Task: estimate the r²SCAN result for Ti$_3$Ir$_2$Zn$_3$ (space group P$\bar{6}$2m, #189).
Answer: volume-normalised absorption cross-section of a small spherical particle in water over 400–700 nm 13 μm²/μm³ and volume-normalised absorption cross-section of a small spherical particle in water over 700–1350 nm 4.5 μm²/μm³

Task: estimate the r²SCAN result for Sc2RhAg (space group P4/mmm).
Answer: atomic volume 18.1 Å³/atom

Q: What does r²SCAN give for Ca$_2$Pd$_3$In$_5$ (space group Cmc2$_1$, #36)?
A: The g(E$_F$) is 0.46 per eV per atom.

Task: estimate the r2SCAN+rVV10 shifted to the HSE06 gap result for La$_5$PdSe$_8$ (space group I$\bar{4}$, #82).
Answer: static refractive index n(0) 2.94, high-frequency relative permittivity 8.64, index of refraction at 589 nm 3.04, birefringence in the long-wavelength limit 0.213, birefringence at 589 nm 0.143 and lowest photon energy with direct absorption coefficient α$_{dir}$ ≥ 1 μm⁻¹ 1.68 eV

Task: estimate the r²SCAN result for ZrFe$_2$P$_2$ (space group P$\bar{3}$m1, #164).
Answer: g(E$_F$) 0.62 per eV per atom

Q: What does HSE give for PrOBr (space group P4/nmm, #129) (remark: 4f levels left out)?
A: The calculated energy band gap is 5.70 eV.

Task: estimate the r²SCAN result for Cu3Ga4 (space group C2/m).
Answer: volume-normalised absorption cross-section of a small spherical particle in water over 400–700 nm 9.4 μm²/μm³ and volume-normalised absorption cross-section of a small spherical particle in water over 700–1350 nm 2.8 μm²/μm³

Task: estimate the r²SCAN result for RbZn$_4$As$_3$ (space group P4/mmm, #123).
Answer: electron effective mass in the ab plane 0.15 m₀ and electron effective mass along c 35 m₀